scandium trialuminide (Al3Sc) [#221], L1_2, 8 GPa constant pressure, tensile load along [111], other stress components relaxed, stress and strain referenced to the state under pressure / r2SCAN meta-GGA / shortest Al-Al distance (among the unstrained crystal's neighbours, at the highest stress) 2.76 Å / longest Al-Al distance (among the unstrained crystal's neighbours, at the highest stress) 3.34 Å / shortest Al-Sc distance (among the unstrained crystal's neighbours, at the highest stress) 2.76 Å / longest Al-Sc distance (among the unstrained crystal's neighbours, at the highest stress) 3.34 Å